Co3Au3Sn2 [#6], +2% uniaxial deformation along [010] by GGA-PBEsol -> maximum first-shell bond length around cobalt 3.369 angstrom, average strain perpendicular to the loading direction -0.935 %
MnCoB2 [Pmc21], at 8 GPa by GGA-PBEsol -> maximum first-shell bond length around cobalt 2.118 angstrom, volumetric strain -2.486 %
W2Co3PtNi2 [#25], -1.5% uniaxial deformation along [001] by r²SCAN -> maximum first-shell bond length around cobalt 2.807 angstrom, average strain perpendicular to the loading direction 0.548 %
MnFe3Co3Pt [#25], (010) biaxial strain, ε = +1.6% by r²SCAN -> maximum first-shell bond length around cobalt 3.053 angstrom, ε_⊥ (normal to the (010) plane) -1.090 %
Ni2Co7 [#71], (100) biaxial strain, ε = +1% by GGA-PBEsol -> maximum first-shell bond length around cobalt 2.496 angstrom, ε_⊥ (normal to the (100) plane) -0.605 %
CoPt6Fe5 [#65], at 5 GPa by GGA-PBEsol -> maximum first-shell bond length around cobalt 2.636 angstrom, volumetric strain -1.948 %
Mn3Fe4Co [#10], at 15 GPa by GGA-PBEsol -> maximum first-shell bond length around cobalt 2.383 angstrom, volumetric strain -5.656 %
V6MnCo [Cmmm], +0.75% biaxial strain in the (010) plane by r²SCAN -> maximum first-shell bond length around cobalt 2.543 angstrom, ε_⊥ (normal to the (010) plane) -0.474 %
RuCoNi2 [#44], -1.5% uniaxial deformation along [001] by GGA-PBEsol -> maximum first-shell bond length around cobalt 2.532 angstrom, average strain perpendicular to the loading direction 0.420 %
Co2Ru4Ni6Cu3 [C2/m], -0.75% uniaxial strain along [010] by GGA-PBEsol -> maximum first-shell bond length around cobalt 2.565 angstrom, average strain perpendicular to the loading direction 0.234 %
MnCo2Zn3 [#65], (001) biaxial strain, ε = +1% by GGA-PBEsol -> maximum first-shell bond length around cobalt 2.594 angstrom, ε_⊥ (normal to the (001) plane) -1.431 %
CuCo5 [#65], (100) biaxial strain, ε = +1.5% by r²SCAN -> maximum first-shell bond length around cobalt 2.552 angstrom, ε_⊥ (normal to the (100) plane) -1.770 %